{"compound": "Ba2AlNbO6", "space_group": "Fm-3m", "system": "temperature: 600, bands: hse06, carriers: electrons, doping: 21", "method": "strained cells' stresses (r²SCAN)", "longitudinal modulus, as AMSET was given it [GPa]": 315}
{"compound": "MgSi2O5", "space_group": "#13", "method": "r2SCAN", "volume [Å³ per atom]": 14.5}
{"compound": "Mo2TiScC4", "space_group": "#164", "method": "r2SCAN", "density [g/cm³]": 6.54, "energy above competing phases [meV/atom]": 10, "cohesive energy [eV/atom]": 6.84, "states at Fermi level [per eV per atom]": 0.56}
{"compound": "Cu2KS2", "space_group": "#164", "method": "r²SCAN+rVV10", "magnetic moment [μB per atom]": 0.00}